When TiO2 (P42/mnm) is measured, the band gap is 3.03 eV (rutile, bulk). PBEsol gives rutile TiO₂ a calculated bandgap energy of 1.86 eV.